Computed values

Mn2MoSeTe5 in #8
functional: r²SCAN+rVV10
remark: doubtful
crystal density: 6.574 g/cc
average nearest-neighbor distance: 2.640 angstrom
length of lattice vector a: 6.426 angstrom
b-axis lattice constant: 11.14 angstrom
lattice constant c: 6.871 angstrom
conventional unit-cell parameter β: 108.6 °

CdGeNa2O4 in #82
functional: PBEsol
crystal density: 4.191 g/cc
average nearest-neighbor distance: 1.961 angstrom
length of lattice vector a: 5.141 angstrom
lattice constant c: 8.845 angstrom
mean distance between the sodium site and the 4 closest atoms: 2.316 angstrom

HISTi in #160
functional: HSE06+D3
crystal density: 5.050 g/cc
average nearest-neighbor distance: 2.290 angstrom
length of lattice vector a: 3.427 angstrom
lattice constant c: 20.16 angstrom
mean distance between the iodine site and the 6 closest atoms: 2.786 angstrom

Ga6InSb7 in #160
functional: r²SCAN
crystal density: 5.519 g/cc
average nearest-neighbor distance: 2.665 angstrom
length of lattice vector a: 4.383 angstrom
lattice constant c: 75.16 angstrom
mean distance between the antimony site and the 4 closest atoms: 2.685 angstrom

MnCo2PdNi4 in P-4m2
functional: PBEsol
crystal density: 9.542 g/cc
average nearest-neighbor distance: 2.486 angstrom
length of lattice vector a: 3.546 angstrom
lattice constant c: 7.114 angstrom
mean distance between the manganese site and the 12 closest atoms: 2.491 angstrom

GdLu4O12Y3 in #6
functional: PBEsol
crystal density: 8.192 g/cc
average nearest-neighbor distance: 2.186 angstrom
length of lattice vector a: 5.560 angstrom
b-axis lattice constant: 8.221 angstrom
lattice constant c: 5.835 angstrom
conventional unit-cell parameter β: 90.02 °

GeOs4P3Sr2 in #38
functional: r²SCAN
crystal density: 9.899 g/cc
average nearest-neighbor distance: 2.524 angstrom
length of lattice vector a: 5.852 angstrom
b-axis lattice constant: 5.851 angstrom
lattice constant c: 10.79 angstrom
mean distance between the osmium site and the 4 closest atoms: 2.361 angstrom

LiS2Tm in #166
functional: PBEsol
crystal density: 5.237 g/cc
average nearest-neighbor distance: 2.669 angstrom
length of lattice vector a: 3.831 angstrom
lattice constant c: 17.96 angstrom
mean distance between the lithium site and the 6 closest atoms: 2.667 angstrom
experimental value: a = 3.829, c = 18.48 Å (α-NaFeO2 type, X-ray diffraction)

CuIn2S4 in #82
functional: PBEsol
crystal density: 4.472 g/cc
average nearest-neighbor distance: 2.325 angstrom
length of lattice vector a: 5.328 angstrom
lattice constant c: 11.03 angstrom
mean distance between the copper site and the 4 closest atoms: 2.266 angstrom

AlRu8 in #139
functional: PBEsol
crystal density: 11.33 g/cc
average nearest-neighbor distance: 2.548 angstrom
length of lattice vector a: 9.386 angstrom
lattice constant c: 2.781 angstrom
mean distance between the Ru site and its first-shell neighbors: 2.725 angstrom

Mg3Y3PtAuAl in P-6
functional: PBEsol
crystal density: 6.347 g/cc
average nearest-neighbor distance: 2.834 angstrom
length of lattice vector a: 7.673 angstrom
lattice constant c: 3.893 angstrom
mean distance between the gold site and the 6 closest atoms: 2.738 angstrom

AsBa2O6Ta in #225
functional: r²SCAN
crystal density: 7.290 g/cc
average nearest-neighbor distance: 2.198 angstrom
length of lattice vector a: 8.296 angstrom
mean distance between the arsenic site and the 6 closest atoms: 2.153 angstrom

Ni2CrTaO6 in R3
functional: r²SCAN
crystal density: 7.259 g/cc
average nearest-neighbor distance: 1.962 angstrom
length of lattice vector a: 5.044 angstrom
lattice constant c: 13.90 angstrom
mean distance between the chromium site and the 6 closest atoms: 1.996 angstrom

MgPb2 in #62
functional: r²SCAN
crystal density: 8.713 g/cc
average nearest-neighbor distance: 3.219 angstrom
length of lattice vector a: 6.809 angstrom
b-axis lattice constant: 4.998 angstrom
lattice constant c: 9.827 angstrom
mean distance between the lead site and the 12 closest atoms: 3.436 angstrom

Cd6PbS2Te8Zn3 in #1
functional: HSE06
crystal density: 5.608 g/cc
average nearest-neighbor distance: 2.639 angstrom
length of lattice vector a: 7.708 angstrom
b-axis lattice constant: 7.725 angstrom
lattice constant c: 11.99 angstrom
mean distance between the Pb site and its first-shell neighbors: 2.919 angstrom

Co4InSc5 in #123
functional: PBEsol
crystal density: 5.976 g/cc
average nearest-neighbor distance: 2.703 angstrom
length of lattice vector a: 3.100 angstrom
lattice constant c: 16.63 angstrom
mean distance between the indium site and the 12 closest atoms: 3.102 angstrom

Cs3KRb2Se6 in #44
functional: PBEsol
crystal density: 3.455 g/cc
average nearest-neighbor distance: 2.934 angstrom
length of lattice vector a: 7.311 angstrom
b-axis lattice constant: 15.51 angstrom
lattice constant c: 9.175 angstrom
mean distance between the Se site and its first-shell neighbors: 2.396 angstrom

Ba5OSb2Te in #123
functional: HSE06
crystal density: 5.147 g/cc
average nearest-neighbor distance: 3.141 angstrom
length of lattice vector a: 5.204 angstrom
lattice constant c: 12.79 angstrom
mean distance between the tellurium site and the 2 closest atoms: 3.346 angstrom

hafnium disulfide (HfS2) in #194
functional: r²SCAN+D3(BJ)
crystal density: 6.077 g/cc
average nearest-neighbor distance: 2.554 angstrom
length of lattice vector a: 3.514 angstrom
lattice constant c: 12.40 angstrom
mean distance between the hafnium site and the 6 closest atoms: 2.554 angstrom
experimental value: HfS2 (P-3m1): density = 6.03 g/cm³

O6V2Y in #162
functional: r²SCAN
crystal density: 4.601 g/cc
average nearest-neighbor distance: 1.935 angstrom
length of lattice vector a: 4.969 angstrom
lattice constant c: 4.841 angstrom
mean distance between the vanadium site and the 6 closest atoms: 1.891 angstrom

Ca2Ga4LaSi4Y in #12
functional: r²SCAN
crystal density: 4.502 g/cc
average nearest-neighbor distance: 2.618 angstrom
length of lattice vector a: 19.16 angstrom
b-axis lattice constant: 4.087 angstrom
lattice constant c: 7.086 angstrom
conventional unit-cell parameter β: 111.6 °

In2OTi6 in #164, started as C2/m
functional: r²SCAN
crystal density: 6.076 g/cc
average nearest-neighbor distance: 2.299 angstrom
length of lattice vector a: 5.922 angstrom
lattice constant c: 4.795 angstrom
shortest interatomic distance involving In: 2.935 angstrom

Se2Sn2Te3Zn3 in #44
functional: PBEsol
crystal density: 6.725 g/cc
average nearest-neighbor distance: 2.795 angstrom
length of lattice vector a: 4.049 angstrom
b-axis lattice constant: 5.841 angstrom
lattice constant c: 20.35 angstrom
mean distance between the zinc site and the 6 closest atoms: 2.850 angstrom

Hg3S2Sn3Te4 in #6
functional: PBEsol
crystal density: 7.803 g/cc
average nearest-neighbor distance: 2.789 angstrom
length of lattice vector a: 7.443 angstrom
b-axis lattice constant: 4.196 angstrom
lattice constant c: 10.45 angstrom
conventional unit-cell parameter β: 92.08 °

In3LiP2Te2 in #115
functional: PBEsol
crystal density: 4.880 g/cc
average nearest-neighbor distance: 2.613 angstrom
length of lattice vector a: 4.269 angstrom

VCl3 in C2/c, at 2 GPa
functional: rev-vdW-DF2
crystal density: 2.933 g/cc
average nearest-neighbor distance: 2.223 angstrom
mean distance between the vanadium site and the 4 closest atoms: 2.281 angstrom
experimental value: VCl3 (R-3) at ambient pressure: density = 2.87 g/cm³ (X-ray density)

ordered Sn0.5Si0.5O2 in #91
functional: HSE06
crystal density: 2.661 g/cc
average nearest-neighbor distance: 1.701 angstrom
length of lattice vector a: 8.120 angstrom
lattice constant c: 7.979 angstrom

CGe3Si6 in #44
functional: r²SCAN
crystal density: 3.544 g/cc
average nearest-neighbor distance: 2.267 angstrom
length of lattice vector a: 3.723 angstrom
b-axis lattice constant: 3.769 angstrom
lattice constant c: 26.61 angstrom
mean distance between the germanium site and the 4 closest atoms: 2.327 angstrom

zirconium silicate (ZrSiO4) in #47
functional: r²SCAN
crystal density: 4.804 g/cc
average nearest-neighbor distance: 1.895 angstrom
length of lattice vector a: 2.976 angstrom
b-axis lattice constant: 6.455 angstrom
lattice constant c: 6.596 angstrom
mean distance between the silicon site and the 6 closest atoms: 1.906 angstrom
experimental value: ZrSiO4 (phase not stated): density = 4.56 g/cm³ (theoretical density)

Te4As3PO2 in Cm
functional: rVV10
crystal density: 5.049 g/cc
average nearest-neighbor distance: 2.311 angstrom
length of lattice vector a: 20.20 angstrom
b-axis lattice constant: 3.873 angstrom
lattice constant c: 6.953 angstrom
conventional unit-cell parameter β: 105.2 °

FePtNi4 in C2/m
functional: PBEsol
crystal density: 11.81 g/cc
average nearest-neighbor distance: 2.479 angstrom
length of lattice vector a: 7.954 angstrom
b-axis lattice constant: 3.561 angstrom
lattice constant c: 5.086 angstrom
conventional unit-cell parameter β: 108.6 °

SiS2 in C2/m
functional: PBEsol
crystal density: 3.026 g/cc
average nearest-neighbor distance: 2.254 angstrom
length of lattice vector a: 15.94 angstrom
b-axis lattice constant: 3.297 angstrom
lattice constant c: 5.802 angstrom
conventional unit-cell parameter β: 95.29 °
experimental value: SiS2 (orthorhombic, Ibam): density = 2.02 g/cm³